Simulation summary

RPA, on RPBE's structures run on Hf2GaSb3 [P-4m2], (001) surface, sites: 1 finished: fluorine adsorption energy in the random phase approximation = -0.55 eV